{"compound": "TmPdGa2", "space_group": "Cmcm, orthorhombic", "method": "PBE", "calculated density [g/cm3]": 9.41, "ΔE vs. competing phases [meV atom⁻¹]": -42, "Fermi-level density of states [per eV per atom]": 0.39}
{"compound": "CrNbF6", "space_group": "P-1, triclinic", "method": "r2SCAN+U", "calculated density [g/cm3]": 3.72, "ΔE vs. competing phases [meV atom⁻¹]": 30}
{"compound": "BaZnGe", "space_group": "P-6m2, hexagonal", "method": "r2SCAN", "calculated density [g/cm3]": 5.54, "ΔE vs. competing phases [meV atom⁻¹]": 5, "cohesive energy of the solid [eV per atom]": 3.05, "Fermi-level density of states [per eV per atom]": 0.24}
{"compound": "Cd2Si7P7Te2", "space_group": "P-3, trigonal", "method": "r2SCAN+rVV10", "calculated density [g/cm3]": 3.43, "ΔE vs. competing phases [meV atom⁻¹]": 29, "cohesive energy of the solid [eV per atom]": 3.90}
{"compound": "magnesium germanium phosphide (MgGeP2)", "space_group": "I-42d, tetragonal", "method": "r2SCAN", "calculated density [g/cm3]": 2.99, "ΔE vs. competing phases [meV atom⁻¹]": 4, "cohesive energy of the solid [eV per atom]": 3.49, "lab value": "MgGeP2 (sphalerite, F-43m): density = 2.92 g/cm³ (298 K, X-ray)"}
{"compound": "LiNiMnO4", "space_group": "P2/m, monoclinic", "method": "r2SCAN+U", "calculated density [g/cm3]": 4.50}
{"compound": "TiTaWO6", "space_group": "P1, triclinic", "method": "r2SCAN+U", "calculated density [g/cm3]": 8.49, "ΔE vs. competing phases [meV atom⁻¹]": 72}
{"compound": "Li2HgSn", "space_group": "P4/nmm, tetragonal", "method": "r2SCAN", "calculated density [g/cm3]": 7.05, "cohesive energy of the solid [eV per atom]": 2.04, "Fermi-level density of states [per eV per atom]": 0.20}
{"compound": "CaAg", "space_group": "P6_3/mmc, hexagonal", "method": "r2SCAN", "calculated density [g/cm3]": 4.32, "cohesive energy of the solid [eV per atom]": 2.69, "Fermi-level density of states [per eV per atom]": 0.671}
{"compound": "ReNi2Os", "space_group": "Pmmn", "method": "r2SCAN", "calculated density [g/cm3]": 16.56, "ΔE vs. competing phases [meV atom⁻¹]": 108, "cohesive energy of the solid [eV per atom]": 6.19, "Fermi-level density of states [per eV per atom]": 0.69}
{"compound": "La3HfGe2As3", "space_group": "P6_3/mcm, hexagonal", "method": "r2SCAN", "calculated density [g/cm3]": 7.37, "ΔE vs. competing phases [meV atom⁻¹]": 241, "cohesive energy of the solid [eV per atom]": 4.98, "Fermi-level density of states [per eV per atom]": 0.69}
{"compound": "Cu2ZnTcO6", "space_group": "P-1, triclinic", "method": "r2SCAN+rVV10", "calculated density [g/cm3]": 5.74, "ΔE vs. competing phases [meV atom⁻¹]": 66, "cohesive energy of the solid [eV per atom]": 4.58, "Fermi-level density of states [per eV per atom]": 0.15}
{"compound": "YScNiAl2", "space_group": "C2/m, monoclinic", "method": "r2SCAN", "calculated density [g/cm3]": 4.15, "cohesive energy of the solid [eV per atom]": 4.50, "Fermi-level density of states [per eV per atom]": 0.77}
{"compound": "Mn2Ni4AlGe", "space_group": "R-3m, rhombohedral", "method": "r2SCAN", "calculated density [g/cm3]": 7.70, "ΔE vs. competing phases [meV atom⁻¹]": 8, "cohesive energy of the solid [eV per atom]": 4.46, "Fermi-level density of states [per eV per atom]": 0.56}
{"compound": "LiWOs2", "space_group": "Fm-3m, cubic", "method": "r2SCAN", "calculated density [g/cm3]": 17.19, "ΔE vs. competing phases [meV atom⁻¹]": 61, "cohesive energy of the solid [eV per atom]": 6.42, "Fermi-level density of states [per eV per atom]": 0.71}
{"compound": "TiCrBeB2", "space_group": "P42/mnm", "system": "no spin", "method": "r2SCAN", "calculated density [g/cm3]": 4.77, "cohesive energy of the solid [eV per atom]": 5.35, "Fermi-level density of states [per eV per atom]": 0.564}